Calculated properties

## ScSb3Se4Te2, sheet, +1% uniaxial strain in its plane, at right angles to a shortest lattice vector
GGA-PBEsol results
conduction-band effective mass: 0.16 m_e

## Ba3Ti2O3S4 (P63, no. 173)
r²SCAN results
conduction-band effective mass: 2.15 m_e

## Cd2Zn4S5Se (P3m1, no. 156)
r²SCAN results
conduction-band effective mass: 0.17 m_e

## CH4As2O (P-421m, no. 113), 3 GPa
vdW-DF3-opt1 results
remark: doubtful
conduction-band effective mass: 0.69 m_e

## 1T-PtS2 (P-3m1), +3% biaxial strain in the (10-10) plane
GLLB-SC results
conduction-band effective mass: 0.33 m_e

## C6H7FO3 (P1, no. 1), 4 GPa
rVV10 results
conduction-band effective mass: 1.93 m_e

## CuMn2InS4 (I-42m, no. 121), lattice fixed to that of CuMn2InSe4
r²SCAN results
conduction-band effective mass: 0.26 m_e

## Mg3MoN4 (Pmn21, no. 31)
GGA-PBEsol results
remark: doubtful
conduction-band effective mass: 2.10 m_e

## Mg6Te5Se (C2/m), -1.2% uniaxial strain along [010]
TASK results
remark: doubtful
conduction-band effective mass: 0.28 m_e

## ordered Hf0.8Zr0.2S2 (C2/m, no. 12), sheared by +3% between the [010] and [001] axes
r²SCAN+D3(BJ) results
remark: doubtful
conduction-band effective mass: 0.60 m_e

## CsGeF3 (R3c, no. 161)
r²SCAN results
remark: doubtful
conduction-band effective mass: 1.09 m_e

## LiBC4N4 (P-43m, no. 215)
r²SCAN results
conduction-band effective mass: 2.38 m_e

## In2GeS5 (P1, no. 1)
r²SCAN results
conduction-band effective mass: 0.31 m_e

## CAtN (R3m, no. 160)
rVV10 results
remark: doubtful
conduction-band effective mass: 0.90 m_e

## CsNaPdSe2 (Imm2, no. 44)
HSE results
conduction-band effective mass: 0.58 m_e

## Cs2PbZn2S4 (C2/m, no. 12), biaxially strained by +1.6% in the (001) plane
r²SCAN-L results
conduction-band effective mass: 0.53 m_e

## Sb3NbO7 (C2221, no. 20)
DFT-LDA results
conduction-band effective mass: 0.56 m_e

## ordered Cd0.6Zn0.4Se0.6Te0.4 (Cm, no. 8), uniaxial [100] strain of -2.25%, laterally clamped
vdW-DF-cx results
conduction-band effective mass: 0.07 m_e

## CaBNO5 (P3121, no. 152)
LAK results
conduction-band effective mass: 1.41 m_e

## Na2LiCoH6 (Fm-3m, no. 225)
r²SCAN+SOC results
conduction-band effective mass: 0.93 m_e

## Ba3ZrTi2O9 (Amm2, no. 38), 3 GPa
r²SCAN results
conduction-band effective mass: 0.67 m_e

## CdB2O4 (I4/m), -2.4% uniaxial strain along [001]
r²SCAN results
conduction-band effective mass: 0.59 m_e

## C10H4Br4N2 (Cc), at 6 GPa
HISS results
conduction-band effective mass: 1.96 m_e

## C2F3N (P21/c, no. 14), 1.5 GPa
HSE06+D3(BJ) results
remark: doubtful
conduction-band effective mass: 2.71 m_e